{"formula": "Ca3In5Pt", "sg": "P-62m", "xc": "r²SCAN", "Ca 3d partial density of states at the Fermi level per eV per Ca atom": 0.29, "Pt 5d partial density of states at the Fermi level per eV per Pt atom": 0.13, "In 5s partial density of states at the Fermi level per eV per In atom": 0.036, "In 5p partial density of states at the Fermi level per eV per In atom": 0.38}
{"formula": "Li3LaAs2", "sg": "P-3m1", "xc": "r²SCAN", "pressure derivative of the band gap [meV/GPa]": -32.1, "calculated derivative of the band gap with respect to ln V [eV]": 1.72, "calculated slope of the minimum direct gap vs. ln(V/V_0) [eV]": 1.77, "bulk modulus [GPa]": 53.7}
{"formula": "Rh4Si2Zr", "sg": "Pnma", "xc": "r²SCAN", "maximum ρλ over the transport axes [×10⁻¹⁶ Ω m²]": 69.4}
{"formula": "SnTe3Th", "sg": "P21/m", "xc": "r2SCAN+rVV10", "conduction-band density-of-states effective mass [m₀]": 1.5, "conduction-band effective DOS at 300 K [cm^-3]": 4.6e+19, "energy of the next conduction band above the lowest one [eV]": 0.05, "valence-band hole effective mass [m₀]": 0.63, "hole density-of-states effective mass [m₀]": 0.86, "effective density of states for holes at T = 300 K [cm^-3]": 2e+19}